Computed values

1. SrZr(PO4)2 (P-1), holes: r2SCAN + spin-orbit coupling (remark: The holes are so heavy that they may hop rather than move in bands, which the calculation assumes) Seebeck coefficient at 600 K (doping 1e+18 per cm³) 789 μV/K, Seebeck coefficient at 600 K (doping 1e+19 per cm³) 591 μV/K, Seebeck coefficient at 600 K (doping 1e+20 per cm³) 394 μV/K, Seebeck coefficient at 600 K (doping 1e+21 per cm³) 206 μV/K
2. Te2Se (R3m, No. 160), electrons: HSE06 + spin-orbit coupling Seebeck coefficient at 600 K (doping 1e+18 per cm³) -245 μV/K, Seebeck coefficient at 600 K (doping 1e+19 per cm³) -232 μV/K, Seebeck coefficient at 600 K (doping 1e+20 per cm³) -153 μV/K
3. NaBeSb (P63/mmc), holes: HSE06 + spin-orbit coupling Seebeck coefficient at 600 K (doping 1e+18 per cm³) 515 μV/K, Seebeck coefficient at 600 K (doping 1e+19 per cm³) 320 μV/K, Seebeck coefficient at 600 K (doping 1e+20 per cm³) 148 μV/K, Seebeck coefficient at 600 K (doping 1e+21 per cm³) 62 μV/K
4. NbO2 (P21/c, No. 14), electrons: HSE06 + spin-orbit coupling Seebeck coefficient at 600 K (doping 1e+18 per cm³) -722 μV/K, Seebeck coefficient at 600 K (doping 1e+19 per cm³) -526 μV/K, Seebeck coefficient at 600 K (doping 1e+20 per cm³) -327 μV/K, Seebeck coefficient at 600 K (doping 1e+21 per cm³) -126 μV/K
5. MoWSe4 (P-6m2, No. 187), holes: r2SCAN + spin-orbit coupling (remark: The undoped crystal's own electrons and holes change the coefficient by 10 μV/K or more up to 10¹⁸ per cm³ at 900 K, and the second set's often at heavier doping and lower temperature too. Those values hang on the gap, and on giving electrons and holes the same relaxation time. r2SCAN usually makes a gap too narrow. HSE06 gives these bands a gap of 1.30 eV) Seebeck coefficient at 600 K (doping 1e+18 per cm³) 604 μV/K, Seebeck coefficient at 600 K (doping 1e+19 per cm³) 407 μV/K, Seebeck coefficient at 600 K (doping 1e+20 per cm³) 215 μV/K, Seebeck coefficient at 600 K (doping 1e+21 per cm³) 66 μV/K
6. β-PbO, electrons: r2SCAN + spin-orbit coupling Seebeck coefficient at 600 K (doping 1e+18 per cm³) -582 μV/K, Seebeck coefficient at 600 K (doping 1e+19 per cm³) -385 μV/K, Seebeck coefficient at 600 K (doping 1e+20 per cm³) -196 μV/K, Seebeck coefficient at 600 K (doping 1e+21 per cm³) -55 μV/K
7. YBiB2O6 (R-3, No. 148), holes: r2SCAN + spin-orbit coupling Seebeck coefficient at 600 K (doping 1e+18 per cm³) 807 μV/K, Seebeck coefficient at 600 K (doping 1e+19 per cm³) 608 μV/K, Seebeck coefficient at 600 K (doping 1e+20 per cm³) 410 μV/K, Seebeck coefficient at 600 K (doping 1e+21 per cm³) 213 μV/K
8. Sn2Ru3Nb2 (R3m, No. 160), electrons: HSE06 + spin-orbit coupling Seebeck coefficient at 600 K (doping 1e+18 per cm³) -529 μV/K, Seebeck coefficient at 600 K (doping 1e+19 per cm³) -339 μV/K, Seebeck coefficient at 600 K (doping 1e+20 per cm³) -157 μV/K, Seebeck coefficient at 600 K (doping 1e+21 per cm³) -40 μV/K
9. AlInMgS4 (I-4, No. 82), holes: HSE06 + spin-orbit coupling Seebeck coefficient at 600 K (doping 1e+18 per cm³) 808 μV/K, Seebeck coefficient at 600 K (doping 1e+19 per cm³) 609 μV/K, Seebeck coefficient at 600 K (doping 1e+20 per cm³) 411 μV/K, Seebeck coefficient at 600 K (doping 1e+21 per cm³) 215 μV/K
10. Ca2LaSbO6 (P21/c), electrons: HSE06 + spin-orbit coupling Seebeck coefficient at 600 K (doping 1e+18 per cm³) -590 μV/K, Seebeck coefficient at 600 K (doping 1e+19 per cm³) -394 μV/K, Seebeck coefficient at 600 K (doping 1e+20 per cm³) -218 μV/K, Seebeck coefficient at 600 K (doping 1e+21 per cm³) -109 μV/K
11. In2Ag2TeS3 (C2, No. 5), electrons: r2SCAN + spin-orbit coupling (remark: The undoped crystal's own electrons and holes change the coefficient by 10 μV/K or more up to 10¹⁸ per cm³ at 900 K, and the second set's often at heavier doping and lower temperature too. Those values hang on the gap, and on giving electrons and holes the same relaxation time. r2SCAN usually makes a gap too narrow. HSE06 gives these bands a gap of 1.29 eV) Seebeck coefficient at 600 K (doping 1e+18 per cm³) -320 μV/K, Seebeck coefficient at 600 K (doping 1e+19 per cm³) -145 μV/K, Seebeck coefficient at 600 K (doping 1e+20 per cm³) -49 μV/K
12. CsH2PO2 (Pnma, No. 62), holes: r2SCAN + spin-orbit coupling (remark: The holes are so heavy that they may hop rather than move in bands, which the calculation assumes) Seebeck coefficient at 600 K (doping 1e+18 per cm³) 800 μV/K, Seebeck coefficient at 600 K (doping 1e+19 per cm³) 602 μV/K, Seebeck coefficient at 600 K (doping 1e+20 per cm³) 403 μV/K, Seebeck coefficient at 600 K (doping 1e+21 per cm³) 202 μV/K